We ran PBEsol on CaMn2As2 (P-3m1) (remark: not the ground state) and found that its V/N is 18 Å3/atom.

In the lab, Si (phase not stated) shows a hole mobility of 500 cm²/(V s) (p-type, doping below 1e15 cm-3, approximate). In the lab, unstrained Si (diamond cubic, Fd-3m) shows an electron mobility of 1450 cm²/(V s) (approximate). We ran PBEsol on HSE06 bands with spin–orbit coupling on bct Si (I4/mmm) (+0.75% uniaxial strain along [001]) (remark: doubtful) and found that its electron mobility averaged over all directions at 300 K is 1198 cm2/V·s, its μ<sub>e</sub> along the stress axis at 300 K is 890.2 cm2/V·s, its electron mobility μ<sub>e</sub> at 300 K averaged over directions normal to the stress axis is 1352 cm2/V·s, its p-type carrier mobility at 300 K (orientational average) is 833.4 cm2/V·s, its 300 K mobility of holes in the loading direction is 553.6 cm2/V·s and its μ<sub>p</sub> (⊥ stress, avg., 300 K) is 973.2 cm2/V·s.

We ran PBEsol on MgCd<sub>3</sub>S<sub>3</sub>Se (P3m1) ((0001) biaxial strain, ε = +1.2%) (remark: doubtful) and found that its average ε<sub>∞</sub> is 5.935 and its directionally averaged long-wavelength refractive index is 2.436.

When MgPtSi (F-43m) is calculated with LDA, the C44 is 28.80 GPa, the Poisson's ratio ν<sub>H</sub> in the Hill approximation is 0.386, the longitudinal sound velocity v<sub>l</sub> (polycrystalline) is 4.541 km s⁻¹, the speed of sound (shear waves, polycrystal) is 1.960 km s⁻¹ and the Debye temperature (elastic) is 256.3 K.

We ran PBEsol on CsK<sub>2</sub>Tl<sub>3</sub>I<sub>6</sub> (Cm) and found that its average ε<sub>∞</sub> is 4.113 and its directionally averaged long-wavelength refractive index is 2.028.

We ran MACE-MPA-0 (machine-learned potential) on Ag<sub>2</sub>HgGeS<sub>2</sub>Te<sub>2</sub> (C2) and found that its lowest zone-center optical phonon frequency (negative if imaginary) is 23.48 cm⁻¹.

We ran HSE06+D3(BJ) on GeBiTe<sub>2</sub>Se (C2) ((001) biaxial strain, ε = +0.5%) and found that its lowest zone-center optical phonon frequency (negative if imaginary) is 21.30 cm⁻¹.

We ran r2SCAN+D3(BJ)-ATM on FrAuSe (Cmcm) and found that its V/N is 41 Å3/atom.